reaction O2* → 2 O* on Ir(111) precovered with 1.2 (MeCp) per nm², simulation cell of 1.61 nm² in the surface plane; rev-vdW-DF2 (remark: this method missed its lab check on clean surfaces' barriers); barrier height from the adsorbed reactant to the transition state 0.08 eV; activation barrier for the back reaction starting from separately adsorbed products 2.34 eV
reaction C2H5* → C2H4* + H* on Si-terminated ZrSi2(021) (axes c < a < b); rev-vdW-DF2 (remark: this method missed its lab check); barrier height from the adsorbed reactant to the transition state 1.58 eV
reaction Ti(CH3)* → Ti* + CH3* on Si-terminated C49-TiSi2(021) (axes a < c < b); rev-vdW-DF2 (remark: this method missed its lab check); barrier height from the adsorbed reactant to the transition state 1.09 eV
reaction Ta((CH3)3CN)(N(CH3)2)2(NH3)* → Ta((CH3)3CN)(N(CH3)2)2* + NH3* on N-terminated ε-TaN(10-11); optB88-vdW//rev-vdW-DF2 (remark: the same calculation in rev-vdW-DF2 missed its lab check); barrier height from the adsorbed reactant to the transition state 0.40 eV